Formula; Symmetry; Case; Theory; Remark; Result; measured
AcN; P63mc; -; r2SCAN; -; low-frequency dielectric constant 14.0; -
Ta2Zr3Hf2ZnO16; No. 4; -; r2SCAN; -; magnetic moment per atom 0.00 μB per atom; -
Cs2SnSi3As6; C2/c; temperature: 300; r2SCAN; -; phonon thermal conductivity along the c axis at 300 K from r2SCAN Boltzmann transport calculations 0.38 W/(m·K); -
NH4Cl; R3m; -; rev-vdW-DF2; -; "ρ_calc 1.27 g/cm^3; formation energy with respect to competing phases 19 meV/atom"; NH4Cl (cubic, Pm-3m): density 1.53 g/cm³ (290 K)
Cu3GeO4; P2/m; temperature: 300; Boltzmann equation in r2SCAN; -; "average relative linewidth ⟨Γ/ω⟩ at 300 K from the r2SCAN phonon Boltzmann equation 2.28 %; fractional contribution of intermode tunnelling to κ_ph at T = 300 K from the phonon Boltzmann equation in r2SCAN 2.16 %"; -
strontium tantalum oxynitride; No. 9; -; r2SCANh; -; "electronic dielectric constant 5.65; frequency of the lowest Γ-point optical mode 50 1/cm; maximum phonon frequency ω_max at Γ (with NAC) 1037 1/cm"; -
KSn3RuF3; Pm-3m; -; r2SCAN+rVV10; -; calculated minimum direct band gap 1.60 eV; -
calcium chloride; No. 225; -; PBE0; -; enthalpy of formation -2.54 eV/atom; CaCl2 (hydrophilite, Pnnm): formation enthalpy -795 kJ/mol (298 K)
Cu2PbO2; No. 15; temperature: 600, bands: hse06, carriers: electrons, doping: 19; strained cells' levels (r2SCAN, without spin-orbit coupling); -; electron deformation potential 1.9 eV; -
cubic barium chloride; No. 225; -; r2SCAN+rVV10; -; enthalpy of formation -3.01 eV/atom; BaCl2 (Pnma): formation enthalpy -855.2 kJ/mol (single crystal, 298.15 K)
WAl2O6; No. 136; temperature: 300, grain: 20; r2SCAN+U; -; "largest principal value of the r2SCAN+U BTE lattice thermal conductivity tensor at 300 K 15.76 W/(m·K); directionally averaged isotopically pure lattice thermal conductivity κ_lat at 300 K from the Boltzmann transport equation with r²SCAN+U 15.43 W/(m·K); r2SCAN+U BTE 4ph share of heat-carrying phonon scattering at T = 300 K 3.0 %; MFP above which phonons contribute half of κ_L at 300 K from the Boltzmann transport equation with r²SCAN+U 64.5 nm; a-axis lattice thermal conductivity κ_lat at 300 K (r2SCAN+U, phonon BTE) 15.76 W/(m·K); b-axis lattice thermal conductivity κ_l at T = 300 K from Boltzmann transport theory at the r²SCAN+U level 15.76 W/(m·K)"; -
(100)-oriented 3C-silicon carbide surface; -; -; r2SCAN; may be polar; surface energy σ 3.57 J m⁻²; SiC (hexagonal, P63mc): mean surface energy 3 J/m²
Ga2ZnGeN4; No. 31; temperature: 300; r2SCAN; -; "largest eigenvalue of κ_lat (r2SCAN, phonon BTE, T = 300 K) 96.86 W/(m·K); κ_L (avg., isotopically pure, 300 K, r2SCAN-BTE) 100.85 W/(m·K); four-phonon contribution to the total scattering rate of heat-carrying phonons at 300 K (BTE, r2SCAN) 3.4 %; phonon MFP at 50% of cumulative κ_L at 300 K from the Boltzmann transport equation with r2SCAN 610.9 nm; lattice thermal conductivity along the a axis at 300 K from the Boltzmann transport equation with r2SCAN 90.59 W/(m·K); κ_lat,b (300 K, BTE, r2SCAN) 90.29 W/(m·K)"; -
ScSbO4; No. 65; -; first-order quasi-harmonic phonons in HSE06 (with r2SCAN's k-mesh correction); -; maximum linear thermal expansion coefficient over all directions at 300 K (HSE06) 7.1 ppm/K; -
nickel sesquioxide; No. 12; temperature: 300; Boltzmann equation in r2SCAN+U; without scattering by spins; "average lattice thermal conductivity at 300 K from the Boltzmann transport equation with r2SCAN+U 24.69 W/(m·K); lattice thermal conductivity κ_l along the lowest-conductivity direction, calculated with r²SCAN+U at 300 K 8.18 W/(m·K); κ_L,max/κ_L,min (r2SCAN+U, 300 K) 5.3"; -
CdPdHf2Mg2B6; No. 156; -; r2SCAN; -; r2SCAN resistivity of a square wire of width 8 nm at 300 K 24.6 μΩ cm; -
RaGeO3; P63/mmc; -; HSEsol; -; enthalpy of formation -2.28 eV/atom; -
LiInGeO4; Pnma; -; HSE06; -; calculated energy band gap 4.29 eV; -
In2Ga2GeSiAs3P; Cm; -; HSE06; -; calculated energy band gap 1.08 eV; -
La2Pb6Ca7Ge6Si3O34; No. 6; -; r2SCAN; -; magnetic moment per atom 0.00 μB per atom; -
(001)-oriented Rb2Si4O9 surface; No. 2; -; r2SCAN; -; surface energy σ 0.24 J m⁻²; -
iron oxyfluoride; No. 31; -; r2SCAN+U; -; magnetic moment per atom 0.00 μB per atom; -
CsW2O6; Fd-3m; -; r2SCAN; -; "maximum local moment m_max 0.23 μ_B; saturation magnetisation μ_0M_s 0.08 T; energy by which FM order is favored over the best competing order 11 meV per magnetic atom"; -
Cu2TlCsO2; No. 44; -; r2SCAN+U; -; magnetic moment per atom 0.00 μB per atom; -
Na4Li2GeSbS2; I4/mmm; -; vdW-DF3-opt2; -; calculated energy band gap 0.00 eV; -
Ir2SnBaO6; No. 12; temperature: 300; HSE06; -; "lattice thermal conductivity along the most conductive direction at 300 K from the Boltzmann transport equation with HSE06 18.31 W/(m·K); mean phonon thermal conductivity κ_ph at 300 K for isotopically pure material (Boltzmann transport, HSE06) 12.18 W/(m·K); τ_4ph⁻¹/τ_tot⁻¹ for heat-carrying phonons at T = 300 K (HSE06, Boltzmann equation) 6.9 %; MFP below which phonons contribute 50% of κ_lat at 300 K (HSE06, BTE) 28.3 nm; 300 K lattice thermal conductivity (LTC) along a from the Peierls–Boltzmann equation using HSE06 18.30 W/(m·K); κ_L along b at 300 K (BTE, HSE06) 14.72 W/(m·K)"; -
LiNi6O7; R-3; -; r2SCAN; -; enthalpy of formation -1.26 eV/atom; -
CaAs2O6; Pnma; -; HSE06; -; calculated energy band gap 3.49 eV; -
(110)-oriented In4O6F surface; No. 215; -; r2SCAN+rVV10; -; surface energy σ 0.35 J m⁻²; -
MnCoAs; F-43m; -; PBEsol; -; "lowest principal resistivity ρ_min at 300 K (phonon scattering only) 46.00 μΩ cm; average phonon-limited current spin polarization 100 %; magnitude of the mean phonon-limited current spin polarization 100 %; maximum current spin polarization in any direction (electron–phonon scattering only) 100 %"; -
ZnCd2AsI3; No. 6; -; AMSET without the carriers' screening of phonons (r2SCAN's bands fitted to HSE06's, with spin-orbit coupling); -; "μ_e (AMSET, 600 K) 48 cm²/Vs; n-type PF_max at 600 K calculated with AMSET 2.4 μW/(cm K²); Seebeck coefficient calculated with AMSET at 600 K and an electron concentration of 10¹⁹ cm⁻³ -183 uV/K; peak n-type ZT at 600 K with an assumed lattice thermal conductivity 0.13; second-best-axis μ_n at 600 K computed with AMSET 47 cm²/Vs; polar optical phonon scattering rate of electrons in the pure crystal at 600 K 182.2 per ps"; -
CsK2Sb; Fm-3m; -; r2SCAN+rVV10; -; "modulus of elasticity in shear 11 GPa; Young's modulus 27 GPa"; -